Computed values

## CoPt4 [R-3m]
GGA-PBEsol results
transverse elastic wave velocity in the polycrystal: 2.143 km s⁻¹
θ_D from the mean sound velocity: 295.6 K